First-principles data

| Crystal | System | Method | Remark | Initial-state contribution to the Zn 1s binding energy shift from the average over Zn atoms in the defect-free film [eV] | Defect-induced initial-state shift in the Zn 1s binding energy of the same atom [eV] |
|---|---|---|---|---|---|
| InGaZnO4 quenched into the amorphous state at 270 K ps⁻¹ | Zn atom (bonded to 4 O; 3.36 Å from the defect) at an O vacancy (charge +2; the missing O was bonded to 1 In, 1 Ga and 1 Zn; nearest metals Zn at 1.9 Å, In at 2.2 Å, Zn at 2.5 Å, Ga at 3.1 Å and Zn at 3.4 Å) | r2SCAN | not checked against measurements; a learned potential made the glass; includes a lasting rearrangement of the glass; without the cell's charged background, about 0.2 eV higher per unit of positive charge; with the core hole its sign may differ | 0.17 | -0.24 |
| a-In–Ga–Zn–O with cation ratio In:Ga:Zn = 5:1:6 | Zn atom (bonded to 4 O; 3.54 Å from the defect) at an O vacancy with one H 3.7 Å away (charge -1; as H on metal; the missing O was bonded to 2 In and 2 Zn; the metals nearest to the vacant site are Zn at 1.8 Å, In at 2.0 Å, Zn at 2.3 Å, In at 2.7 Å and In at 3.4 Å) | r2SCAN | not checked against measurements; a learned potential made the glass; it may ionize in a larger cell; metals trap two of the electrons, and in HSE06 such forms are almost never as stable as charge +1; without the cell's charged background, about 0.2 eV higher per unit of positive charge; with the core hole its sign may differ | -0.32 | -0.15 |
| a-In–Ga–Zn–O with cation ratio In:Ga:Zn = 1:1:2 | Zn atom (bonded to 4 O; 3.62 Å from the defect) at an O vacancy (charge +2; the missing O was bonded to 2 Ga and 1 Zn; nearest metals Zn at 2.6 Å, Ga at 2.9 Å, Ga at 3.0 Å, Zn at 3.1 Å and Zn at 3.2 Å) | r2SCAN | not checked against measurements; a learned potential made the glass; includes a lasting rearrangement of the glass; without the cell's charged background, about 0.2 eV higher per unit of positive charge; with the core hole its sign may differ | 0.20 | 0.41 |
| indium zinc oxide (amorphous, 2 In per 1 Zn) | Zn atom (bonded to 5 O; 3.85 Å from the defect) at an O vacancy holding one H (charge +1; as H on metal; the missing O was bonded to 4 In; nearest metals In at 1.9 Å, In at 2.1 Å, In at 2.4 Å, In at 2.6 Å and In at 3.3 Å) | r2SCAN | not checked against measurements; a learned potential made the glass; without the cell's charged background, about 0.2 eV higher per unit of positive charge; with the core hole its sign may differ | -0.16 | 0.02 |
| a-In–Ga–Zn–O with cation ratio In:Ga:Zn = 1:4:1 | Zn atom (bonded to 5 O; 3.35 Å from the defect) at interstitial H (charge -1; as H on metal; nearest metals Ga at 1.6 Å, Ga at 1.6 Å, Ga at 2.5 Å, Ga at 3.1 Å and Ga at 3.3 Å) | r2SCAN | not checked against measurements; a learned potential made the glass; usually not the lowest form at this charge; includes a lasting rearrangement of the glass; without the cell's charged background, about 0.2 eV higher per unit of positive charge; with the core hole its sign may differ | -0.27 | 0.27 |
| a-In–Ga–Zn–O with cation ratio In:Ga:Zn = 2:1:3 | Zn atom (bonded to 4 O; to 5 O without the defect; 2.49 Å from the defect) at an O vacancy holding one H (charge +1; as H on metal; the missing O was bonded to 2 In, 1 Ga and 1 Zn; nearest metals Ga at 1.7 Å, In at 2.2 Å, In at 2.5 Å, Zn at 2.5 Å and Ga at 3.2 Å) | r2SCAN | not checked against measurements; a learned potential made the glass; without the cell's charged background, about 0.2 eV higher per unit of positive charge; with the core hole its sign may differ | 0.16 | 0.02 |
| a-In–Ga–Zn–O with cation ratio In:Ga:Zn = 2:1:2 | Zn atom (neighbours O at 1.97, 1.98, 2.09 and 2.39 Å; H at 1.70 Å; nearest metal In at 3.07 Å; 1.7 Å from the defect) at interstitial H (charge -1; as H on metal; nearest metals Zn at 1.7 Å, Zn at 1.8 Å, In at 3.0 Å, Ga at 3.0 Å and In at 3.2 Å) | r2SCAN | not checked against measurements; a learned potential made the glass; usually not the lowest form at this charge; without the cell's charged background, about 0.2 eV higher per unit of positive charge; with the core hole its sign may differ | 0.09 | 0.31 |
| amorphous Ga-Zn oxide (Ga:Zn = 1:1) | Zn atom (bonded to 4 O; 2.87 Å from the defect) at interstitial H (charge -1; as a hydroxyl; nearest metals Zn at 2.3 Å, Zn at 2.5 Å, Zn at 2.6 Å, Zn at 2.6 Å and Ga at 2.8 Å) | r2SCAN | not checked against measurements; a learned potential made the glass; metals trap two of the electrons; without the cell's charged background, about 0.2 eV higher per unit of positive charge; with the core hole its sign may differ | -0.11 | -0.01 |